formula; symmetry; case; theory; remark; result
aqueous oxidation of the Si-Si bond of SiF-Si at a corner of a ten-atom cage cut from silicon and capped with H, as on a (111) face (a cluster model of silicon) by H2O2; -; 3 further explicit waters, etchant at 1 mol/L, multistep oxidation; ωB97M-V/SMD//B3LYP-D4; this method missed its lab check; "electronic energy of the reactant complex relative to the separated reactants -23.2 kJ/mol; electronic energy of the first transition state relative to the separated reactants (Si-O forms and H transfer) 17.1 kJ/mol; electronic energy of the intermediate relative to the separated reactants (adduct) 16.2 kJ/mol; electronic energy of the second transition state relative to the separated reactants (Si-O forms, Si-Si breaks, O-O breaks and 2 H transfers) 32.3 kJ/mol; electronic energy of the product complex relative to the separated reactants -532.4 kJ/mol"
acetone adsorbed on Co(0001), with a full layer of H in fcc hollows; -; coverage 1.19 per nm², reacted: C3H7O (with H from the surface, on Co); r2SCAN+rVV10; "not checked against measurements; other products may be lower"; reactive adsorption energy from the gas (negative if exothermic) -1.03 eV
gaseous Sr(O2CH)2; -; name: bis(formato)strontium; B2GP-PLYP-D3(BJ)//ωB97X-D3(BJ); not checked against measurements; "vertical ionization energy 10.22 eV; adiabatic ionization energy (the cation is rearranged) 9.65 eV; adiabatic electron affinity 0.43 eV; anion vertical detachment energy 0.72 eV"
gas-phase reaction CH3CH2OH + cyclo[OSiH2OSiH2OSiH2OSiH2] → CH3CH2OSiH2OSiH2OSiH2OSiH2OH; -; "second reactant: a molecular model of a siloxane ring of four Si; surface modeled: silica"; ωB97X-D3(BJ); -; "activation entropy at 298 K and 1 bar (from separated reactants, singlet path) -181.2 J/(mol K); zero-point contribution to the activation enthalpy (from separated reactants, singlet path) -1.8 kJ/mol"
adsorbed BCl + adsorbed H → adsorbed HCl + adsorbed B over Mo(321); -; -; rev-vdW-DF2; not checked against measurements; reaction energy (each species adsorbed separately) 2.01 eV
gaseous TeOBr2⁻; -; doublet, anion of: dibromooxotellurium; ωB97X-D3(BJ); -; "Hirshfeld charge on the Te atom 0.34 e; Hirshfeld charge on the O atom -0.42 e; Hirshfeld charge on each Br atom -0.46 e; Hirshfeld spin population on the Te atom 0.58; Hirshfeld spin population on the O atom 0.35; Hirshfeld spin population on each Br atom 0.03"
CuAl2 intermetallic; I4/mcm; Si diffusion by exchange with a vacancy, on Al's site, paired with a vacancy of Al; r²SCAN; "this method missed its lab check; an upper bound"; activation energy of diffusion at a fixed vacancy concentration 0.77 eV
a-TiO2 with an OH site density of 4.1 sites/nm²; -; dichlorobis(cyclopentadienyl)hafnium adsorbed, 1.46 nm² cell, gas at 10 Pa; transition-state theory on optB88-vdW//r2SCAN+rVV10; "not checked against measurements; one patch of a glass that a learned potential made"; log10 of the equilibrium fractional coverage by the intact molecule, ignoring reactions (250 °C) -1.7
elementary step Ru(CH2CCH2)* + * → Ru* + CH2CCH2* on Ru(0001); -; -; rev-vdW-DF2; -; "Ru-C distance in the transition state (breaking bond) 2.35 Å; magnitude of the transition state's imaginary frequency (rigid slab) 122 cm-1; net Bader charge on the adsorbate in the transition state -0.45 e; zero-point correction to the forward barrier -0.02 eV"
unpassivated silicon (100) in the p(2×2) tilted-dimer structure; -; "C atom (bonded to 2 H, C and Al; C-C 1.53 Å, C-Al 1.99 Å; one of 2 alike) of intact adsorbed AlEt3, coverage 0.85 per nm²"; HSE06 ΔSCF on r2SCAN+rVV10 geometries; "its lab check passed, but had no case like this; at best metastable, as a reacted form is lower"; core-level C 1s binding energy (from the vacuum level of the adsorbate-free surface, calibrated to one measured line) 287.90 eV
gaseous Zn(SH)⁻; -; singlet, anion of: (sulfanyl)zinc; ωB97X-D3(BJ); -; Zn-S distance 2.527 Å
sapphire (Al2O3); -; Al-site Zn complexed with Al-site C (ZnAl–CAl), charge 0, C1 symmetry; r²SCAN; -; "mean distance from C to 3 O neighbours (for the defect's C) 1.295 Å; net spin moment 0 μB"
triply charged cation [Ga(C2H8N2)2(H2O)2]³⁺ in water; -; "octahedral, singlet, ligand bound by 4 amine N; ligand, in any protonation state: ethylenediamine"; B3LYP-D4/C-PCM with no outer waters; -; "O-H bond length of the most positive H 0.973 Å; zero-point energy 746.3 kJ/mol; coordination number of Ga 6"
monoclinic (P21/c) HfO2 with Y on 12.5% of the cation sites, Ge on 6.25% of the cation sites and compensating vacancies on 3.12% of the O sites; -; stress-free, one quasi-random Hf26Y4Ge2O62 cell; r2SCAN+rVV10; -; "monoclinic angle 99.1 degrees; volume per cation site 34.64 Å³"
zinc-blende GaSb; F-43m; As on Sb's site; DD-RSH-CAM; -; only stable charge 0.00 e
interstitial Rh in amorphous HfO2; -; charge +1, mean over cells' lowest sites; r²SCAN; "this method missed its lab check; a learned potential made the glass"; distance from Rh to its nearest atom 2.02 Å
RuAl; Pm-3m; free-standing 1.52 nm diameter [110] nanowire, 58 atoms per repeat, as Al29Ru29, 300 K, current along the wire; PBEsol on rescaled r2SCAN geometries; "not checked against measurements; functionals differ widely on its moments; the k-mesh may miscount a channel"; "ballistic conductance 11.8 G₀; ballistic conductance per cross-sectional area 0.504 ×10¹⁵ S/m²; ratio to the bulk's ballistic conductance per area 0.368; ratio to the bulk's conductivity (at the same constant relaxation time) 0.147; share of the ballistic conductance in the majority spin channel 47 %"
HF-mediated Ge–O bond cleavage of Ge(OH)3-OH in water; -; 3 further explicit waters, etchant at 1 mol/L, associative path; PBE0-D3(BJ)/SMD//B3LYP-D4; "this method missed its lab check; in ωB97M-V/SMD it lies below a neighboring minimum, so is no barrier from that side"; Gibbs energy of the second transition state relative to the separated reactants (H transfer, 25 °C) 11.4 kJ/mol
Gd-doped wurtzite Ga0.75Sc0.25N with Gd on 16.7% of cation sites; -; stress-free, one quasi-random Ga28Sc12Gd8N48 cell; r²SCAN; the same calculation in r2SCAN+rVV10 missed its lab check; "optical permittivity perpendicular to c 6.05; optical permittivity along c 6.17"
NbI3 adspecies on the Si termination of NbSi2(10-12); -; -; detailed balance with unit sticking on r2SCAN+rVV10//rev-vdW-DF2; "the same calculation in rev-vdW-DF2 missed its lab check on binding energies; the surface itself rearranges"; "log10 of the desorption rate constant in s⁻¹ (200 °C) -34.6; log10 of the desorption rate constant in s⁻¹ (300 °C) -25.2; log10 of the desorption rate constant in s⁻¹ (400 °C) -18.7"
surface reaction Ti(NH2)Br_ads → Ti(NH2)_ads + Br_ads on TiN(100), N/Ti termination; -; -; harmonic transition-state theory on optB88-vdW//rev-vdW-DF2; the same calculation in rev-vdW-DF2 missed its lab check on barriers; "log10 of the forward rate constant in s⁻¹ (200 °C) -2.6; log10 of the forward rate constant in s⁻¹ (300 °C) 0.3; log10 of the forward rate constant in s⁻¹ (400 °C) 2.1; log10 of the backward rate constant in s⁻¹ (300 °C, per site at unit coverages) 13.0"
amorphous Ga2O3; -; O atom (of those within 4 Å) whose 1s level changes most at interstitial H (charge -1); r2SCAN ΔSCF; "not checked against measurements; a learned potential made the glass; some sites aren't minima in HSE06; some sites include a lasting rearrangement of the glass; most sites probably have a lower form"; scatter (1σ) of the core-level O 1s binding-energy shift (over 16 sites) 0.55 eV
silicon-doped HfO2, monoclinic P21/c polymorph, 6.25% cation-site doping; -; clamped to the polar phase's (001) plane at +1% biaxial strain, in its own lowest orientation, one quasi-random Hf30Si2O64 cell; r2SCAN+rVV10; not checked against measurements; "mean static permittivity (at fixed strain) 17.4; static permittivity normal to the film (at fixed strain, with its long axis in the film's plane and its twofold axis in the film's plane) 19.6; mean optical permittivity 4.49; lowest principal static permittivity (at fixed strain) 14.9; middle principal static permittivity (at fixed strain) 17.4; highest principal static permittivity (at fixed strain) 19.8"
gas-phase electron-impact dissociative ionization GaH2(AsH3) + e⁻ → AsH3⁺ + GaH2 + 2e⁻; -; -; ωB97M-V//ωB97X-D3(BJ); not checked against measurements; thermochemical threshold energy at 0 K 10.00 eV